tungsten (Im3̄m, #229), adsorbed H* on the (110) facet, surface: vicinal (5 4 1̄) (no reconstruction), step-edge direction: [11̄1], terrace width: 11.6 Å, coverage: 1 H per 8.2 Å of step, adsorption site: step, coordination: 2 step-edge W
functional: PBEsol
remark: converged only to about 0.04 eV
ΔΦ relative to the clean surface: 0.07 eV

molybdenum (Im3̄m, #229), lead as a solute on the (110) face, surface: vicinal (5 4 1̄), unreconstructed, step direction: [11̄1], terrace width: 11.5 Å, line density: 1 Pb per 8.1 Å of step, site: terrace center, top layer, substituting Mo
functional: PBEsol
remark: converged only to about 0.04 eV
ΔΦ relative to the clean surface: -0.11 eV